First-principles data

Calculations on Al3 Na1 P2 Se2 (P-4m2) (temperature: 300, doping: 20) with a constant relaxation time in r²SCAN with spin-orbit coupling yield an n-type Seebeck coefficient S (CRTA, n = 10²⁰ cm⁻³, T = 300 K) of -68 μV/K and a constant-relaxation-time thermoelectric power for 10²⁰ holes/cm³ at 300 K of 336 μV/K.
With a constant relaxation time in r²SCAN with spin-orbit coupling, we obtain for Ag2 Ba1 Ge1 S4 (I-42m) (temperature: 300, doping: 20) an n-type Seebeck coefficient S (CRTA, n = 10²⁰ cm⁻³, T = 300 K) of -37 μV/K and a constant-relaxation-time thermoelectric power for 10²⁰ holes/cm³ at 300 K of 78 μV/K.